{"formula": "bare (110) face of RuAl", "case": "surface Ru atom (bonded to 6 Al and 4 Ru, and to F of the adsorbate; level with the adsorbate-free surface's top heavy atom) beside reacted HF (split into F (on Al and Ru) and H (on Ru)), adsorbate coverage of 1.00 per nm²", "xc": "RPBE ΔSCF on r2SCAN+rVV10 geometries", "remark": "its lab check passed, but had no case like this; other products may be lower", "Ru 3d5/2 binding energy shift relative to the substrate peak [eV]": -0.16}